Calculated properties

Within GGA-PBEsol, Sn8Cu5Au3 in P-3m1, no. 164 is found to have an a of 4.201 angstrom, a lattice parameter c of 20.74 angstrom, a ρ of 9.736 g/cc and a mean NN distance of 2.638 angstrom.

Cu4Ag2Ni in I4mm, no. 107 (at 16 GPa) was studied in GGA-PBEsol, where its DOS within ~0.2 eV of EF equals 0.325 states/eV per atom.

Within LDA, Hf3ZrN2 in Amm2 (-2.4% uniaxial strain along [001]) is found to have a computed energy gap of 0.0 eV.

Within PET-OMat-S (machine-learned potential), Ge3SiC in R3m, no. 160 (-3% uniaxial strain along [0001]) is found to have an energy relative to the unstrained structure of 9.599 meV atom⁻¹ and a uniaxial stress (tension positive) of -5.543 GPa.

Within rSCAN, AlGaP2 in P-4m2, no. 115 (+1.5% biaxial strain in the (001) plane) is found to have an energy relative to the unstrained structure of 4.069 meV atom⁻¹ and an average of the two in-plane principal stresses (tension taken as positive) of 2.086 GPa.

zinc silicon nitride in R3m, no. 160 was studied in PBEsol+D3(BJ), where its electron effective mass equals 0.24 m_0.

Experimentally, Ta2O5 (phase not stated) has a formation enthalpy of -488.8 kcal/mol, or -3.028 eV/atom (298 K, combustion calorimetry). Within GGA-PBE, tantalum pentoxide in Pbam, no. 55 is found to have a formation energy per atom of -2.8 eV atom⁻¹.

Sr3Hf3In2C2 in P-4m2 was studied in PET-OMat-S (machine-learned potential) (remark: without LO-TO splitting), where its highest Γ-point phonon frequency equals 588 cm^-1.